Calculated properties

According to r2SCAN+U, Cu8Cr4Ge3O16 [P2/m] has a bulk modulus K of 153 GPa.